DFT results

r2SCAN meta-GGA predicts that Sn<sub>2</sub>AgSc (P4/mmm) has a density of states within about 0.2 eV of the Fermi level of 0.453 states/eV per atom, a Drude plasma energy (mean over directions) of 5.600 eV, a Drude plasma energy (in the basal plane) of 5.383 eV, a Drude plasma energy (along c) of 6.011 eV, a resistivity times mean free path, ρλ (mean over directions) of 12.87 10⁻¹⁶ Ω m² and a resistivity times mean free path, ρλ (in the basal plane) of 13.89 10⁻¹⁶ Ω m².
r²SCANh gives Zn<sub>4</sub>MgS<sub>3</sub>Te<sub>2</sub> (I-4m2) a calculated band gap of 2.39 eV.
WC predicts that ZnZr<sub>3</sub>N (Pm-3m) has a density of states within about 0.2 eV of the Fermi level of 0.536 states/eV per atom.
PET-OMat-S+D3(BJ) (machine-learned potential) predicts that HgNa<sub>2</sub>Cs<sub>2</sub>Sb<sub>2</sub> (R-3m) (fixed Cs<sub>2</sub>Na<sub>2</sub>HgAs<sub>2</sub> cell) (remark: without LO-TO splitting) has a highest zone-center phonon frequency of 218 cm-1.
r2SCAN meta-GGA gives NaYBi2O6 (R3) (remark: without LO-TO splitting) a highest zone-center phonon frequency of 546 cm-1.
MACE-MPA-0 (machine-learned potential) predicts that ScYGeO<sub>5</sub> (C2/c) has a formation energy of -3.00 eV/atom.
r²SCAN+D3(BJ) gives SnHf<sub>2</sub>S<sub>3</sub>Se<sub>3</sub> (P3m1) ((0001)-plane biaxial strain: +1.5%) an energy relative to the unstrained cell of 5.093 meV/atom and a mean in-plane stress, positive in tension of 2.221 GPa.
PBEsol+U gives Pb<sub>3</sub>CdSe<sub>3</sub>Te (R3m) a hole mass (harmonic mean over directions) of 0.448 m_e.
HSE12 gives AlZr<sub>2</sub>Y (P4/mmm) a bulk modulus of 80 GPa.
HSE06 hybrid DFT gives Cu2Ga3 (P-3m1) a formation energy of -0.06 eV/atom.
r2SCAN meta-GGA predicts that BiMn<sub>2</sub>S (C2/m) has a volume of 20.7 Å³/atom.
HSE06+D3 predicts that S (P3<sub>2</sub>21) (-0.75% axial strain in the [0001] direction) has a lowest optical phonon at the zone centre (negative if imaginary) of 19.04 cm⁻¹.
DFT (PBEsol) predicts that GaScF<sub>6</sub> (Fm-3m) (remark: doubtful) has a hole mass (harmonic mean over directions) of 3.031 m_e.
DFT (PBEsol) predicts that Pb<sub>3</sub>Pt<sub>5</sub> (Cmmm) has a calculated band gap of 0.00 eV.
MACE-MPA-0+D3(BJ) (machine-learned potential) predicts that AsF4 (P1) (at 4.5 GPa) (remark: without LO-TO splitting) has a highest zone-center phonon frequency of 725 cm-1.
AM05 gives C15 V<sub>2</sub>Ta (Fd-3m) a formation energy of -0.11 eV/atom.
r2SCAN meta-GGA gives Co7Cu (Fm-3m) a formation energy of 0.04 eV/atom.
DFT-LDA gives Al<sub>3</sub>CuNiRh (P4mm) a volume of 12.3 Å³/atom.
r2SCAN meta-GGA predicts that Y3TiRu4 (P4/mmm) has a formation energy of -0.39 eV/atom.
GFN1-xTB (tight binding) predicts that zinc-blende SiGe (F-43m) has a volume of 23.1 Å³/atom.
optB86b-vdW gives Zr<sub>3</sub>N<sub>2</sub> (R-3c) a density of states within about 0.2 eV of the Fermi level of 0.445 states/eV per atom.
BEEF-vdW gives In<sub>2</sub>Te (Cmcm) a density of states within about 0.2 eV of the Fermi level of 0.384 states/eV per atom.
r2SCAN meta-GGA predicts that AlB<sub>4</sub>N<sub>5</sub> (I-4m2) (+1% axial strain in the [110] direction) has a lattice constant a of 2.656 Å, a lattice constant c of 19.13 Å, a density of 3.452 g/cm³, a mean distance to the nearest neighbour of 1.617 Å, a shortest distance from N to its first shell of neighbours of 1.593 Å and a longest distance from N to its first shell of neighbours of 1.602 Å.
HSE06 hybrid DFT predicts that ZnHg<sub>2</sub>Mg<sub>2</sub>S<sub>5</sub> (R3m) has a mean electron effective mass of 0.18 m_e.